Relaxed structures from a DFT study of Ta on Si's site at the C core of the 90° Shockley partial in SiC (F-43m)

They can include metastable forms and reference structures, such as a clean host or a free molecule. Learned potentials proposed many of the starting structures, and made any amorphous part.

The defect in the dipole's cell (C288Si287Ta, net moment 1 μB), relaxed in r2SCAN:
576
Lattice="15.0888 -15.1411 0.0158 16.9147 15.1411 -0.0209 0 0 12.3218" pbc="T T T"
C 8.438 -7.879 0.009
C 19.137 -7.869 0.007
Si 15.607 -7.256 0.007
Si 20.906 -7.255 0.007
C 15.647 -5.365 0.01
C 20.931 -5.382 0.018
Si 22.705 -4.796 0.035
Si 6.6 -4.69 0.006
Si 17.436 -4.732 0.012
C 27.856 -2.941 0.002
C 6.524 -2.801 0.002
C 12.197 -2.826 0.004
C 17.541 -2.844 0.014
Si 2.873 -2.192 0.004
Si 14.036 -2.201 0.009
Si 19.336 -2.213 0.014
C 2.612 -0.306 0.026
C 14.292 -0.318 0.011
C 19.558 -0.323 0.009
Si 16.089 0.32 0.005
Si 21.383 0.286 0.005
Si 6.047 0.363 0.015
C 16.273 2.208 0.008
C 21.633 2.186 0.017
C 11.068 2.341 -0.003
Si 18.071 2.845 0.009
Si 12.822 2.891 0.005
C 18.149 4.736 0.006
C 23.527 4.71 0.024
C 12.867 4.755 0.008
Si 25.341 5.334 -0.005
Si 14.629 5.371 0.005
Si 19.942 5.365 0.008
C 9.34 7.235 0
C 14.638 7.247 0.003
C 19.963 7.261 0
Si 11.108 7.836 0.018
Si 16.4 7.886 -0.003
Si 21.751 7.898 0
C 11.089 9.695 0.041
C 16.365 9.772 -0.011
C 21.73 9.796 -0.01
Si 12.835 10.337 0
Si 18.127 10.411 -0.014
C 22.767 -2.918 0.057
Si 10.912 0.496 0.143
Si 23.472 2.803 0.072
Si 24.54 -2.377 0.173
C 25.104 -0.544 0.714
Si 8.811 0.503 1.168
C 9.411 -2.732 1.449
C 26.604 -0.53 1.35
C 13.041 -12.939 1.53
Si 14.805 -12.298 1.54
C 14.732 -10.408 1.543
C 20.027 -10.367 1.532
Si 11.124 -9.806 1.543
Si 16.501 -9.772 1.546
C 11.127 -7.888 1.542
C 16.49 -7.885 1.547
C 21.775 -7.885 1.543
Si 12.928 -7.256 1.546
Si 18.261 -7.25 1.548
C 12.967 -5.355 1.549
C 7.549 -5.293 1.542
Si 9.368 -4.66 1.506
C 3.824 -2.808 1.548
Si 11.34 -2.154 1.53
C 22.142 -0.379 1.54
Si 18.716 0.319 1.546
Si 30.169 0.307 1.491
C 3.256 2.23 1.529
C 13.645 2.212 1.548
C 8.445 2.316 1.468
Si 26.255 2.725 1.534
Si 4.978 2.904 1.515
Si 10.197 2.941 1.529
C 15.494 4.731 1.546
C 26.233 4.666 1.528
C 10.218 4.789 1.542
Si 6.694 5.4 1.511
Si 11.99 5.369 1.547
Si 17.271 5.369 1.545
C 17.29 7.259 1.539
C 22.661 7.267 1.544
Si 13.752 7.86 1.545
Si 19.068 7.897 1.538
C 13.722 9.734 1.542
C 19.041 9.791 1.529
Si 15.467 10.39 1.528
Si 20.819 10.437 1.528
C 15.377 12.275 1.512
Si 17.111 12.93 1.513
C 16.885 14.821 1.506
Si 23.548 -7.303 1.556
Si 7.542 -7.225 1.553
C 23.549 -5.458 1.567
C 18.294 -5.369 1.552
Si 25.304 -4.868 1.623
Si 20.07 -4.753 1.556
Si 14.774 -4.732 1.551
C 20.151 -2.867 1.557
C 14.879 -2.84 1.557
Si 26.99 -2.361 1.556
Si 21.925 -2.274 1.574
Si 16.694 -2.205 1.554
Si 5.609 -2.141 1.564
C 5.333 -0.255 1.61
C 11.755 -0.303 1.595
C 16.91 -0.317 1.555
Si 3.477 0.345 1.558
Si 13.499 0.323 1.568
C 24.358 2.11 1.627
C 18.937 2.209 1.554
Si 15.421 2.845 1.55
Si 20.762 2.829 1.564
C 20.831 4.729 1.554
Si 22.638 5.35 1.568
C 11.993 7.229 1.554
C 25.289 -3.03 1.714
Si 23.902 0.218 1.898
C 9.09 -0.278 2.896
Si 27.435 0.252 2.939
Si 8.601 -2.103 3.022
C 29.299 -0.343 2.997
C 27.24 2.157 3.04
Si 29.028 2.817 3.045
Si 7.574 2.945 3.017
C 7.577 4.799 3.046
Si 14.48 12.908 3.045
C 15.709 -12.926 3.08
Si 17.459 -12.286 3.088
C 12.046 -10.423 3.08
C 17.391 -10.402 3.085
Si 13.831 -9.783 3.082
Si 19.147 -9.76 3.082
C 8.439 -7.88 3.089
C 13.823 -7.888 3.084
C 19.131 -7.888 3.087
Si 15.608 -7.257 3.087
Si 20.896 -7.275 3.086
Si 10.235 -7.23 3.079
C 15.648 -5.367 3.09
C 20.907 -5.417 3.094
C 10.257 -5.302 3.069
Si 22.675 -4.851 3.099
Si 12.083 -4.705 3.089
Si 17.434 -4.735 3.092
Si 6.652 -4.632 3.089
C 22.682 -3.023 3.101
C 27.873 -2.929 3.093
C 12.166 -2.808 3.101
C 17.538 -2.847 3.094
C 6.646 -2.665 3.088
Si 2.867 -2.194 3.082
Si 14.025 -2.194 3.101
Si 19.327 -2.221 3.096
C 2.622 -0.304 3.081
C 14.289 -0.312 3.127
C 19.536 -0.331 3.088
Si 0.82 0.323 3.06
Si 10.863 0.343 3.097
Si 16.091 0.322 3.11
Si 21.331 0.273 3.065
C 11.012 2.232 3.065
C 16.275 2.211 3.093
C 21.645 2.166 3.111
C 5.818 2.352 3.068
Si 12.788 2.845 3.082
Si 18.071 2.848 3.093
C 12.847 4.723 3.085
C 18.151 4.741 3.087
C 23.537 4.69 3.116
Si 25.346 5.333 3.076
Si 9.341 5.392 3.078
Si 14.618 5.354 3.085
Si 19.945 5.372 3.09
C 9.341 7.244 3.087
C 14.632 7.234 3.083
C 19.972 7.275 3.08
Si 11.114 7.828 3.101
Si 16.396 7.88 3.079
Si 21.765 7.918 3.08
C 11.105 9.676 3.123
C 16.364 9.767 3.069
C 21.76 9.839 3.07
Si 12.841 10.338 3.088
Si 18.125 10.409 3.067
C 18.029 12.297 3.055
Si 24.368 -2.361 3.25
Si 6.01 0.502 3.213
Si 23.519 2.765 3.17
C 23.841 -0.523 3.728
Si 8.102 0.51 4.251
C 22.316 -0.498 4.44
C 26.773 -0.389 4.503
C 13.035 -12.94 4.609
Si 14.804 -12.301 4.62
C 14.731 -10.409 4.624
C 20.026 -10.363 4.632
Si 11.148 -9.779 4.62
Si 16.501 -9.774 4.626
C 11.14 -7.872 4.618
C 16.489 -7.887 4.628
C 21.778 -7.881 4.626
Si 18.26 -7.253 4.627
Si 23.549 -7.289 4.642
Si 7.541 -7.225 4.629
Si 12.936 -7.248 4.624
C 12.975 -5.352 4.624
C 18.292 -5.374 4.632
C 23.551 -5.434 4.649
C 7.549 -5.296 4.628
Si 20.066 -4.764 4.632
Si 9.365 -4.661 4.621
Si 14.78 -4.73 4.63
C 20.144 -2.889 4.636
C 3.806 -2.826 4.618
C 14.891 -2.842 4.634
C 9.403 -2.734 4.62
Si 21.917 -2.328 4.625
Si 26.98 -2.286 4.607
Si 16.704 -2.204 4.637
Si 5.574 -2.141 4.625
C 16.94 -0.318 4.642
Si 3.414 0.337 4.642
Si 18.742 0.319 4.633
Si 30.162 0.306 4.557
C 3.248 2.231 4.619
C 13.632 2.215 4.63
C 18.941 2.21 4.633
C 8.434 2.319 4.552
Si 15.416 2.844 4.63
Si 20.765 2.829 4.633
Si 26.34 2.809 4.613
Si 4.973 2.91 4.62
Si 10.19 2.896 4.603
C 15.49 4.73 4.627
C 20.832 4.73 4.629
C 26.277 4.715 4.608
C 10.214 4.76 4.614
Si 6.696 5.399 4.597
Si 11.985 5.355 4.627
Si 17.268 5.367 4.626
Si 22.639 5.355 4.636
C 11.995 7.214 4.633
C 17.287 7.257 4.62
C 22.659 7.27 4.621
Si 13.753 7.853 4.624
Si 19.065 7.894 4.618
C 13.729 9.724 4.619
C 19.036 9.786 4.609
Si 15.47 10.39 4.608
Si 20.813 10.43 4.608
C 15.383 12.28 4.59
Si 17.117 12.932 4.593
C 16.895 14.824 4.576
Si 25.314 -4.846 4.669
C 25.299 -2.995 4.706
Si 11.297 -2.156 4.656
C 5.16 -0.28 4.68
C 11.573 -0.272 4.702
Si 13.434 0.335 4.661
C 24.559 2.144 4.706
Si 25.032 0.253 4.88
C 7.822 -0.283 5.962
Si 27.582 0.256 6.049
C 10.274 -5.326 6.149
C 27.869 -2.935 6.139
Si 8.319 -2.136 6.093
C 19.65 -0.332 6.132
C 29.372 -0.344 6.11
Si 21.525 0.27 6.09
C 21.686 2.17 6.145
C 27.265 2.155 6.143
C 5.869 2.258 6.145
Si 29.041 2.828 6.141
Si 7.583 2.933 6.105
C 7.575 4.789 6.132
C 21.728 9.799 6.149
Si 18.128 10.412 6.149
C 18.032 12.301 6.14
Si 14.484 12.902 6.127
C 15.702 -12.926 6.165
Si 17.452 -12.284 6.17
C 12.051 -10.415 6.162
C 17.391 -10.396 6.168
Si 13.835 -9.778 6.166
Si 19.145 -9.741 6.165
C 8.442 -7.875 6.169
C 13.825 -7.882 6.166
C 19.138 -7.867 6.168
Si 15.611 -7.253 6.169
Si 20.908 -7.252 6.167
Si 10.242 -7.237 6.159
C 15.652 -5.362 6.172
C 20.935 -5.378 6.175
Si 22.709 -4.786 6.189
Si 6.599 -4.689 6.167
Si 12.094 -4.715 6.164
Si 17.441 -4.731 6.173
C 22.769 -2.899 6.191
C 6.524 -2.8 6.164
C 12.2 -2.824 6.167
C 17.552 -2.842 6.176
Si 2.874 -2.191 6.167
Si 14.04 -2.199 6.174
Si 19.354 -2.216 6.173
C 2.612 -0.305 6.19
C 14.299 -0.316 6.178
Si 0.806 0.322 6.16
Si 16.1 0.322 6.174
Si 6.046 0.363 6.177
C 16.275 2.21 6.171
C 11.067 2.341 6.159
Si 18.074 2.845 6.17
Si 23.539 2.779 6.186
Si 12.821 2.891 6.168
C 18.148 4.736 6.167
C 23.543 4.7 6.167
C 12.866 4.755 6.171
Si 25.349 5.339 6.15
Si 9.342 5.382 6.153
Si 14.627 5.371 6.168
Si 19.942 5.363 6.166
C 9.341 7.237 6.163
C 14.638 7.246 6.166
C 19.963 7.261 6.16
Si 11.113 7.827 6.17
Si 16.4 7.887 6.16
Si 21.75 7.901 6.157
C 11.101 9.679 6.181
C 16.366 9.773 6.152
Si 12.84 10.337 6.151
Si 24.548 -2.344 6.282
Si 10.911 0.496 6.306
C 25.102 -0.522 6.614
Si 8.81 0.504 7.33
C 26.604 -0.518 7.419
C 9.412 -2.731 7.61
C 8.444 2.317 7.629
C 13.041 -12.939 7.698
Si 14.806 -12.297 7.706
C 14.734 -10.407 7.706
C 20.028 -10.364 7.694
Si 11.129 -9.802 7.704
Si 16.503 -9.77 7.708
C 11.13 -7.885 7.703
C 16.494 -7.882 7.708
C 21.776 -7.879 7.705
Si 12.932 -7.253 7.707
Si 23.545 -7.293 7.718
Si 7.543 -7.222 7.71
Si 18.266 -7.245 7.71
C 12.972 -5.352 7.71
C 18.305 -5.362 7.713
C 23.548 -5.441 7.728
C 7.55 -5.291 7.703
Si 25.316 -4.887 7.748
Si 9.369 -4.658 7.667
Si 14.78 -4.729 7.713
Si 20.082 -4.74 7.716
C 20.18 -2.854 7.718
C 3.824 -2.808 7.711
C 14.891 -2.836 7.719
Si 26.99 -2.353 7.676
Si 11.341 -2.152 7.692
Si 16.713 -2.202 7.717
Si 21.963 -2.247 7.73
Si 5.609 -2.14 7.726
C 22.227 -0.356 7.702
C 16.956 -0.316 7.71
Si 3.476 0.346 7.722
Si 13.5 0.325 7.729
Si 18.792 0.314 7.697
Si 30.161 0.307 7.667
C 3.256 2.231 7.692
C 13.645 2.215 7.71
C 18.959 2.204 7.702
Si 26.265 2.733 7.686
Si 15.422 2.847 7.711
Si 20.785 2.813 7.701
Si 4.978 2.906 7.678
Si 10.196 2.942 7.69
C 15.494 4.733 7.708
C 20.84 4.72 7.701
C 26.241 4.672 7.685
C 10.217 4.79 7.704
Si 6.694 5.404 7.673
Si 11.989 5.37 7.709
Si 17.271 5.369 7.706
Si 22.642 5.356 7.703
C 11.992 7.23 7.715
C 17.29 7.26 7.701
C 22.661 7.271 7.696
Si 13.75 7.863 7.705
Si 19.068 7.896 7.698
C 13.719 9.737 7.7
C 19.04 9.791 7.692
Si 15.465 10.392 7.691
Si 20.819 10.438 7.69
C 15.374 12.277 7.675
Si 17.109 12.931 7.678
C 16.88 14.822 7.675
C 25.316 -3.071 7.783
C 5.333 -0.254 7.773
C 11.756 -0.301 7.756
Si 24.025 0.26 7.834
C 24.378 2.137 7.759
C 9.09 -0.277 9.057
Si 27.343 0.226 9.125
C 15.708 -12.925 9.244
C 12.039 -10.431 9.242
C 17.393 -10.398 9.247
Si 13.827 -9.787 9.244
Si 19.149 -9.754 9.244
C 8.44 -7.878 9.248
C 13.822 -7.889 9.246
C 19.138 -7.878 9.249
Si 15.61 -7.255 9.248
Si 20.903 -7.259 9.248
Si 10.236 -7.229 9.239
C 10.259 -5.301 9.23
Si 12.084 -4.705 9.249
Si 6.652 -4.632 9.249
C 27.853 -2.923 9.243
C 6.646 -2.665 9.25
Si 2.865 -2.194 9.244
Si 8.601 -2.103 9.182
C 2.618 -0.304 9.245
C 29.256 -0.343 9.164
Si 0.814 0.323 9.227
C 27.212 2.141 9.209
C 11.012 2.233 9.225
C 16.283 2.21 9.248
C 5.818 2.353 9.229
Si 12.787 2.848 9.243
Si 18.081 2.844 9.245
Si 29.013 2.804 9.211
Si 7.574 2.947 9.178
C 12.846 4.727 9.248
C 18.156 4.737 9.243
C 7.577 4.801 9.206
Si 25.344 5.336 9.23
Si 9.341 5.395 9.238
Si 14.617 5.357 9.247
Si 19.95 5.367 9.242
C 9.338 7.248 9.247
C 14.63 7.238 9.245
C 19.974 7.271 9.237
Si 16.395 7.881 9.24
Si 21.767 7.916 9.236
C 16.361 9.768 9.232
C 21.761 9.837 9.23
Si 12.832 10.344 9.244
Si 18.123 10.409 9.229
C 18.025 12.297 9.219
Si 14.462 12.912 9.206
Si 17.459 -12.284 9.251
C 15.654 -5.364 9.251
C 20.923 -5.392 9.257
Si 22.689 -4.808 9.267
Si 17.444 -4.729 9.254
C 22.733 -2.948 9.275
C 12.169 -2.807 9.261
C 17.559 -2.841 9.257
Si 24.49 -2.419 9.309
Si 14.03 -2.193 9.259
Si 19.36 -2.21 9.263
C 24.531 -0.598 9.346
C 14.299 -0.31 9.281
C 19.604 -0.323 9.259
Si 10.863 0.344 9.257
Si 16.107 0.323 9.259
Si 21.437 0.286 9.278
C 21.652 2.185 9.267
Si 23.487 2.817 9.273
C 23.528 4.721 9.253
Si 11.111 7.833 9.261
C 11.096 9.682 9.279
Si 6.011 0.503 9.374
Si 8.103 0.51 10.412
C 26.694 -0.445 10.719
Si 30.13 0.301 10.724
C 8.434 2.32 10.712
C 16.877 14.824 10.738
C 13.023 -12.944 10.772
Si 14.797 -12.304 10.782
C 14.728 -10.412 10.785
C 20.026 -10.361 10.793
Si 11.136 -9.791 10.782
Si 16.5 -9.773 10.787
C 11.134 -7.879 10.779
C 16.491 -7.885 10.789
C 21.778 -7.879 10.787
Si 12.933 -7.253 10.784
Si 23.547 -7.286 10.801
Si 7.542 -7.226 10.79
Si 18.263 -7.248 10.789
C 12.974 -5.355 10.784
C 18.301 -5.365 10.795
C 23.547 -5.431 10.812
C 7.549 -5.297 10.789
Si 25.308 -4.849 10.84
Si 9.366 -4.662 10.782
Si 14.78 -4.731 10.789
Si 20.079 -4.745 10.799
C 20.178 -2.866 10.808
C 3.806 -2.828 10.778
C 14.892 -2.843 10.792
C 9.404 -2.734 10.78
Si 21.965 -2.261 10.826
Si 26.975 -2.296 10.785
Si 11.297 -2.156 10.815
Si 16.707 -2.204 10.793
Si 5.574 -2.142 10.786
C 22.251 -0.406 10.84
C 5.16 -0.28 10.84
C 16.94 -0.318 10.793
Si 3.415 0.337 10.803
Si 13.436 0.335 10.815
Si 18.741 0.319 10.788
C 3.249 2.231 10.779
C 13.634 2.216 10.788
C 18.94 2.21 10.791
C 24.436 2.25 10.827
Si 15.42 2.843 10.786
Si 20.757 2.836 10.795
Si 26.306 2.783 10.771
Si 4.974 2.911 10.78
Si 10.191 2.897 10.763
C 15.492 4.73 10.786
C 20.831 4.733 10.789
C 26.257 4.699 10.77
C 10.214 4.762 10.773
Si 6.696 5.401 10.757
Si 11.983 5.36 10.79
Si 17.271 5.365 10.783
Si 22.634 5.359 10.793
C 11.99 7.223 10.798
C 17.289 7.255 10.779
C 22.66 7.271 10.782
Si 13.749 7.858 10.785
Si 19.067 7.891 10.777
C 13.72 9.731 10.78
C 19.036 9.783 10.768
Si 15.463 10.393 10.77
Si 20.813 10.427 10.768
C 15.368 12.282 10.754
Si 17.106 12.932 10.755
C 25.291 -3 10.879
C 11.574 -0.272 10.86
Ta 24.437 0.215 11.115
C 7.823 -0.283 12.122
Si 27.498 0.236 12.228
C 15.702 -12.927 12.323
Si 17.452 -12.285 12.329
C 12.041 -10.424 12.323
C 17.39 -10.397 12.328
Si 13.828 -9.784 12.326
Si 19.144 -9.742 12.325
C 13.82 -7.887 12.327
Si 10.238 -7.241 12.32
C 10.272 -5.329 12.309
Si 12.092 -4.717 12.324
Si 8.32 -2.136 12.253
C 29.333 -0.343 12.277
Si 0.805 0.321 12.316
C 27.229 2.142 12.305
C 5.87 2.257 12.305
Si 29.021 2.816 12.3
Si 7.584 2.933 12.265
C 7.576 4.788 12.292
Si 9.342 5.381 12.312
C 18.031 12.299 12.298
Si 14.47 12.904 12.295
